First-principles data

KSc2NbO6 (R3), on the lattice of KLu2NbO6
functional: DFT-r2SCAN
static εr: 24

SnGe₂C (R3m)
functional: vdW-DF-cx
heat of formation: 0.5 eV per atom

Ca₂IrH₅ (calcium iridium hydride) (I4mm)
functional: r²SCAN+rVV10
directional harmonic mean hole mass ⟨1/mh*⟩⁻¹: 0.999 mₑ

L21 VNi₂Ga
functional: PET-OMat-S (machine-learned potential)
remark: without LO-TO splitting
highest optical phonon frequency at Γ: 218 cm^-1

ZrInSb₂ (zirconium indium antimonide) (Amm2)
functional: DFT-r2SCAN
total EPC strength λ: 0.356
electronic mean free path ℓ at 300 K: 11.86 nm

CdSiP2 (I-42d), +1.2% uniaxial strain along [110]
functional: DFT-PBEsol
theoretical minimum direct band gap: 1.170 eV
lab value: unstrained CdSiP2 (I-42d): smallest direct gap = 2.71 eV (300 K, reflectance spectra)

Sr₂TiAlO₆ (strontium titanium aluminum oxide) (Fm3̄m), on the lattice of Sr2ZrAlO6
functional: DFT-HSE06
density of states within about 0.2 eV of the Fermi energy: 0.376 states/eV per atom

Zn₆Te₅S (Cm), -1% biaxial strain in the (001) plane
functional: rVV10
V/N: 27 Å^3/atom